{"compound": "Cd2Zn3S5", "space_group": "Cm", "system": "(010) surface, 7.8 Å film", "method": "r²SCAN+D3(BJ)", "ionization potential [eV]": 6.28}
{"compound": "Co4NiCu", "space_group": "P3m1, #156", "system": "(11-20) face, 4.9 Å thick", "method": "SOGGA", "electronic DOS in a window of about ±0.2 eV centered on the Fermi energy [states/eV per atom]": 1.247, "spin polarization ratio near the Fermi energy [%]": -72.58, "largest on-site spin moment [μB]": 1.875}
{"compound": "NbCo2Al3", "space_group": "P4/mmm, #123", "system": "neutral aluminum vacancy (VAl) (4-fold site), 24-atom supercell", "method": "hybrid DFT (HSE06)", "electronic DOS in a window of about ±0.4 eV centered on the Fermi energy [states/eV per atom]": 0.259}
{"compound": "HgZn2S3", "space_group": "Imm2", "system": "(100) surface, 7.8 Å film", "method": "N12-SX", "CBM depth below vacuum [eV]": 3.63}
{"compound": "PdNb2S6", "space_group": "C2/m", "system": "sheet, 1 layer", "method": "rev-vdW-DF2", "electronic DOS in a window of about ±0.2 eV centered on the Fermi energy [states/eV per atom]": 0.163}
{"compound": "Nb2Mo3", "space_group": "P4/mmm, #123", "method": "DFT (PBEsol)", "elastic stiffness constant C33 [GPa]": 423.1, "elastic stiffness constant C44 [GPa]": 78.98, "ν_VRH": 0.318, "polycrystalline P-wave velocity [km s⁻¹]": 6.202, "transverse sound velocity v_t of the polycrystalline aggregate [km s⁻¹]": 3.206, "Debye temperature derived from elastic moduli [K]": 422.9, "experiment": "Nb0.4Mo0.6 (alloy, bcc, Im-3m): Debye temperature = 429 K (calorimetric)"}
{"compound": "CaSc2In3", "space_group": "P4/mmm", "system": "(101) surface, 13.6 Å film", "method": "hybrid DFT (HSE06)", "remark": "doubtful: it includes the strain energy of another functional's geometry", "surface energy γ [J m-2]": 0.97}
{"compound": "Ti2Rh", "space_group": "I4/mmm, #139", "system": "gold at the titanium position (AuTi), 1 in every 18 substituted", "method": "hybrid DFT (HSE06)", "energy of substitution [eV]": 1.06}